First-principles data

When a Sn_Si center in tetragonal W₂Si [I4/mcm] (1-in-8 replacement) is calculated with PBEsol, the substitution energy is 4.1 eV.

We ran PBEsol on Na substituting for Ta (6-fold site) in TaN [P-62m] (1 in 18) and found that its substitution energy is 3.2 eV.